Calculated properties

Within MS2, LaScO3 (R-3c) is found to have a formation energy of -3.7 eV atom⁻¹.
Within DFT-PBE, AlVO4 (I-4m2) is found to have a formation energy of -2.5 eV atom⁻¹.
Within DFT-PBE, MgHg$_7$O$_8$ (P3m1) is found to have a formation energy of -0.5 eV atom⁻¹.
Within PET-OMAD-S+D3(BJ) (machine-learned potential), CuInBr$_4$ (P2/m) is found to have a formation energy of -0.8 eV atom⁻¹.